First-principles data

optB88-vdW//r²SCAN+rVV10 gives trimethylindium adsorbed on a full inhibitor layer of butanethiol (bound by BuSH + OH* → C4H9S* + H2O; 3.3 per nm²), less one molecule per cell, on amorphous HfO2 with 6.7 OH per nm² (1.19 nm² cell) (remark: not checked against measurements; one patch of a glass that a learned potential made) a molecular adsorption energy (negative if bound) of -1.07 eV.